First-principles data

- ring opening of adsorbed cyclo[C(CH$_2$CH$_3$)(O)CHCCHCH] to CH$_3$CH$_2$C(O)CHCCHCH* on Ir(211): rev-vdW-DF2 (remark: not checked against measurements) reaction energy at infinite separation of the adsorbed species -0.86 eV
- silicon, Au–Al complex ($\mathrm{Au_{Si}}$–$\mathrm{Al_{Si}}$), charge -1, spin 1/2, about Cs symmetry, nucleus: Au with 3 Si at 2.36 to 2.40 Å and 1 Al at 2.53 Å, part of the defect, 2.4 Å from the atom with the most spin: PBEsol on HSE06 geometries (remark: transition-metal guests' couplings missed their lab check; the orbital term is left out, and may be large) ¹⁹⁷Au Fermi contact term a$_{iso}$ -13.5 MHz, b(¹⁹⁷Au) (A$_∥$ = A$_{iso}$ + 2b) 15.0 MHz
- gaseous PtI2, name: platinum diiodide: ωB97M-V//ωB97X-D3(BJ) (remark: not checked against measurements; includes a large, rough spin-orbit shift) vertical IP 9.11 eV
- EtSH adsorbed on bare GaAs(110), coverage 0.74 per nm², intact: RPBE-D3//r²SCAN+rVV10 (remark: the same calculation in r2SCAN+rVV10 missed its lab check) E$_{slab}$+ads − E$_{slab}$ − E$_{ads}$,free -0.88 eV
- α-cristobalite SiO$_2$(101) surface with a single-silanol density of 4.9 nm⁻², reaction O-AlMe(OiPr)* + H → O-AlMe(OCMe2)* + H2 (hydrogen abstraction by a radical; following O-H* + AlMe2(OiPr) → O-AlMe(OiPr)* + CH4; the grafted Al is bonded to one O and one OH of the surface), 1.63 nm² slab cell: HSE06-D3(BJ)//r²SCAN+rVV10 (remark: not checked against measurements) E$_a$ from the adsorbed state 0.01 eV, E$_{TS}$ relative to separated reactants 0.08 eV, reverse reaction barrier relative to the adsorbed product state 0.54 eV, maximum uphill energy along the full pathway through desorption, from any state to any later one 0.08 eV
- 2×1-reconstructed Ge(100) with each dimer atom terminated by one H, reaction Ge-H* + BCl3 → Ge-BCl2* + HCl (ligand exchange on a hydrogen-ended surface), 1.28 nm² slab cell: HSE06-D3(BJ)//r²SCAN+rVV10 (remark: not checked against measurements) E$_{ads}$ before reaction (negative = bound) -0.42 eV, reaction energy with both reactants and products at infinite separation 0.37 eV, energy of the adsorbed products relative to the separated reactants, before desorption 0.14 eV, E$_{des}$ (product) 0.22 eV
- amorphous Ga-Zn-O with Ga:Zn = 1:5, Ga atom (bonded to 4 O; 3.62 Å from the defect) at interstitial H (charge +1; as a hydroxyl; nearest metals Zn at 2.4 Å, Zn at 2.4 Å, Zn at 2.6 Å, Zn at 2.8 Å and Zn at 2.8 Å): LAK on r²SCAN geometries (remark: such values missed their lab check; a learned potential made the glass; includes a lasting rearrangement of the glass) C_Q(⁷¹Ga) 18.6 MHz
- Cl at the S site of monolayer SnS in its puckered, phosphorene-type phase (free-standing): dielectric-dependent range-separated hybrid r²SCAN preferred charge state when the Fermi level lies at the middle of the band gap 1 e, maximum stable charge state 1 e, lower end of the range of stable charges -1 e